DFT results

formula; space group; experimental value; method; result
LaScSb; I4/mmm; -; GGA-PBEsol; "mass per unit volume 6.12 g/cm3; density of states at the Fermi level 1.31 per eV per atom"
TiMoC2; P63/mmc, hexagonal; -; GGA-PBEsol; PBEsol temperature derivative of pressure at constant volume and 300 K 4.48 MPa/K
Li4Mg2AlSi; P3m1, trigonal; -; r²SCAN; "mass per unit volume 1.48 g/cm3; atomization energy per atom 2.40 eV per atom; density of states at the Fermi level 0.229 per eV per atom"
CaBe2P2; P-3m1, trigonal; -; HSE06; calculated lowest direct bandgap 2.18 eV
FeCuAl3; P3m1, trigonal; -; r²SCAN; ΔHf -0.21 eV per atom
CaHBr; P4/nmm; density 3.41 g/cm³ (PbFCl type); r²SCAN+rVV10; "mass per unit volume 3.47 g/cm3; E_hull (compound itself excluded from the hull) -42 meV atom⁻¹; atomization energy per atom 3.56 eV per atom"
ThRu3C; Pm-3m, cubic; -; r²SCAN; total magnetic moment per atom 0.00 μB per atom
Rb2K5BH4; I-4m2; -; phonons alone in r²SCAN, at 300 K; electronic mean free path ℓ at T = 300 K calculated with r²SCAN 24.9 nm
Ni2P; P-62m; band gap 0 eV (metallic, no gap); r²SCAN; calculated VBM–CBM gap 0.00 eV
Na2SnSb2; I-42d, tetragonal; -; DD-r²SCANH with spin-orbit coupling; calculated VBM–CBM gap 1.17 eV
NaAs; P21/c; -; an independent-particle absorption spectrum (r²SCAN, shifted to HSE06's gap); "high-frequency dielectric constant ε∞ in the independent-particle approximation 8.72; zero-frequency birefringence at the independent-particle level 0.385; long-wavelength refractive index (IPA) 2.95; difference in optical absorption threshold between polarizations 0.32 eV; calculated energy of the absorption threshold above the fundamental gap 0.07 eV"
CaHfRu6B4; Pmmm, orthorhombic; -; r²SCAN, from the optical spectrum; free-carrier plasma frequency ωp 4.05 eV